DFT results

| Crystal | Symmetry | Theory | Formation energy [eV per atom] | experiment |
|---|---|---|---|---|
| α-WSi2 | - | r²SCAN | -0.3 | formation enthalpy = -22 kcal/mol (C11 tetragonal) |
| NaAg3Ti2Se6 | P31m | r2SCAN+rVV10 | -0.8 | - |
| orthorhombic MgSiN2 | Pna21 | r²SCAN | -1.4 | - |
| orthorhombic TiPt2O6 | Pbcn | r²SCAN | -1.5 | - |